Calculated properties

Within MACE-MPA-0 (machine-learned potential), Ru3RhAl4 (space group Pmmm) is found to have a frequency of the lowest Γ-point optical mode (negative values denote imaginary frequencies) of 108.7 cm⁻¹.